First-principles data

Q: What does r2SCAN+rVV10 give for isolated Au(ads) on biaxially strained Cu(100) (ε = −3%, compressive)?
A: The nearest-neighbor Cu distance at the lowest-energy site is 2.54 Å, the vertical adatom height in the most favourable adsorption site, referenced to the clean surface's outermost atom is 1.87 Å, the QTAIM (Bader) charge at the minimum-energy site is -0.38 e and the adatom local spin magnetic moment, magnitude, by Hirshfeld analysis at the energetically most favorable site is 0.00 μ_B.